Computed values

Formula & Space group & System & Method & Remark & Result \\
\hline
tetragonal Ti$_{5}$NbCo$_{4}$ & P4/mmm & (110)-oriented surface, t$_{film}$ = 4.2 Å & DFT-r2SCAN & doubtful & average nearest-neighbor distance ⟨d$_{NN}$⟩ 2.396 Å; slab thickness d between the centres of the outermost atoms 2.175 Å; smallest interatomic separation 2.330 Å \\
perovskite NaCoF$_{3}$ & - & (100)-oriented surface, t$_{film}$ = 8.4 Å & DFT-HSE06 & not the ground state & average nearest-neighbor distance ⟨d$_{NN}$⟩ 2.033 Å; slab thickness d between the centres of the outermost atoms 7.554 Å; smallest interatomic separation 1.905 Å \\
NbV4W5 & P4/mmm & (110) surface, 8.7 Å film & DFT-r2SCAN & - & average nearest-neighbor distance ⟨d$_{NN}$⟩ 2.604 Å; slab thickness d between the centres of the outermost atoms 6.858 Å; smallest interatomic separation 2.569 Å \\
tetragonal ordered W$_{0.4}$Mo$_{0.6}$ & I4/mmm & (110)-oriented surface, t$_{film}$ = 4.4 Å & DFT-r2SCAN & - & average nearest-neighbor distance ⟨d$_{NN}$⟩ 2.562 Å; slab thickness d between the centres of the outermost atoms 2.096 Å; smallest interatomic separation 2.561 Å \\
MgHgS2 & Cm & (010) surface, 9.4 Å film & DFT-PBEsol & - & average nearest-neighbor distance ⟨d$_{NN}$⟩ 2.410 Å; smallest interatomic separation 2.326 Å \\
rhombohedral Ba$_{2}$PtGa & R3m & (11$\bar{2}$0)-oriented surface, t$_{film}$ = 4.5 Å & DFT-r2SCAN & - & average nearest-neighbor distance ⟨d$_{NN}$⟩ 2.784 Å; slab thickness d between the centres of the outermost atoms 2.969 Å; smallest interatomic separation 2.471 Å \\
trigonal SbSeCl & P3m1 & 2D sheet, 4 monolayers & r2SCAN+D3(BJ) & - & average nearest-neighbor distance ⟨d$_{NN}$⟩ 2.803 Å; out-of-plane distance between the outermost atoms 21.77 Å; average interlayer spacing 6.175 Å \\
orthorhombic CaRhZn & Pnma & (010)-oriented surface, t$_{film}$ = 13.1 Å & DFT-r2SCAN & - & average nearest-neighbor distance ⟨d$_{NN}$⟩ 2.639 Å; slab thickness d between the centres of the outermost atoms 11.13 Å; smallest interatomic separation 2.429 Å \\
tetragonal CoPt$_{2}$Pd$_{2}$ & I4/mmm & (110)-oriented surface, t$_{film}$ = 7.6 Å & DFT-r2SCAN & - & average nearest-neighbor distance ⟨d$_{NN}$⟩ 2.636 Å; slab thickness d between the centres of the outermost atoms 5.880 Å; smallest interatomic separation 2.558 Å \\
monoclinic MgZn$_{2}$ & C2/c & (001)-oriented surface, t$_{film}$ = 9.7 Å & DFT-r2SCAN & - & average nearest-neighbor distance ⟨d$_{NN}$⟩ 2.731 Å; slab thickness d between the centres of the outermost atoms 7.616 Å; smallest interatomic separation 2.713 Å \\
tetragonal MnNiCu$_{2}$ & I4/mmm & (100)-oriented surface, t$_{film}$ = 5.3 Å & DFT-PBEsol & - & average nearest-neighbor distance ⟨d$_{NN}$⟩ 2.459 Å; slab thickness d between the centres of the outermost atoms 3.548 Å; smallest interatomic separation 2.426 Å \\
tetragonal Ga$_{2}$SnTe & I$\bar{4}$2d & (110)-oriented surface, t$_{film}$ = 10.9 Å & DFT-r2SCAN & - & average nearest-neighbor distance ⟨d$_{NN}$⟩ 2.657 Å; slab thickness d between the centres of the outermost atoms 9.733 Å; smallest interatomic separation 2.615 Å \\